{"formula": "Nb6AsP5", "sg": "Cm", "case": "uniaxial strain ∥ [001]: -1%", "xc": "GGA-PBEsol", "calculated band gap Eg [eV]": 0.00}
{"formula": "W4S5Se3", "sg": "Pm", "case": "Pm configuration, 25% heteroatomic pairs", "xc": "MACE-MPA-0+D3(BJ) (machine-learned potential)", "configurational energy relative to the ordered Pm structure containing 45% unlike pairs [meV per atom]": -4.575}